DFT results

Ba2IrO4 (I4/mmm), element: H
functional: the filling of voids (a learned potential's choice of filling)
hydrogen uptake in atoms per formula unit: 2

FeAsO<sub>3</sub> (#12)
functional: r2SCAN+U
maximum local moment m<sub>max</sub>: 3.81 Bohr magnetons
J<sub>s</sub>: 0.00 T
energy of the lowest non-ferromagnetic order relative to the ferromagnetic state: -30 meV per magnetic atom

Ni<sub>2</sub>Cu<sub>4</sub>Zn<sub>5</sub>Ga<sub>2</sub> (#166), (0001) facet
functional: the study of adsorption in HSE06 (starting from r2SCAN's structures)
hydrogen adsorption energy calculated with the HSE06 hybrid functional: -0.35 eV
E<sub>ads</sub> of CO (HSE06): -1.22 eV
HSE06 adsorption energy difference E<sub>ads</sub>(H) − E<sub>ads</sub>(CO): 0.87 eV

Ba<sub>5</sub>In<sub>3</sub>HfNb<sub>3</sub>O<sub>18</sub> (#12)
functional: r2SCAN meta-GGA
formation energy from the elements: -2.9 eV/atom

CaPbS<sub>2</sub> (#166)
functional: r2SCAN+rVV10
average volume per atom: 25 Å3/atom

CsIr(SO4)2 (C2/m)
functional: HSE06 hybrid DFT
calculated E<sub>gap</sub>: 3.7 eV

Pd<sub>2</sub>Cu<sub>10</sub>AgAu<sub>11</sub> (#123), (001) facet
functional: r2SCAN meta-GGA
surface energy σ: 0.9 J m-2

LiHfCu<sub>4</sub> (#216), (111) facet
functional: r2SCAN meta-GGA
surface energy σ: 1.6 J m-2

AgAl<sub>3</sub>AsPS<sub>2</sub> (#26)
functional: r2SCAN meta-GGA
formation energy from the elements: -0.8 eV/atom

Ni<sub>2</sub>Sb (#12)
functional: revTPSS
calculated density: 9.04 g cm⁻³
density of states at the Fermi level: 0.59 per eV per atom

Cs<sub>3</sub>As (#185), (10-10) facet
functional: r2SCAN+rVV10
surface energy σ: 0.3 J m-2

Rb<sub>3</sub>Sr<sub>5</sub>Ru<sub>4</sub>MoRe<sub>3</sub>O<sub>32</sub> (#81)
functional: HSE06 hybrid DFT
calculated minimum direct band gap: 2.30 eV

Ba<sub>6</sub>Lu<sub>3</sub>Cu<sub>4</sub>InO<sub>10</sub>Se<sub>4</sub> (#8), (100) facet
functional: r2SCAN meta-GGA
surface energy σ: 1.1 J m-2

Sr<sub>2</sub>RuH<sub>6</sub> (#225)
functional: r2SCAN meta-GGA
bulk modulus K: 53 GPa

MoIn<sub>16</sub>Al<sub>15</sub>Sb<sub>31</sub>Te (#8)
functional: r2SCAN+rVV10
formation energy from the elements: -0.2 eV/atom

SrCa2Ni3Ir3 (C2/m)
functional: r2SCAN meta-GGA
formation energy from the elements: -0.3 eV/atom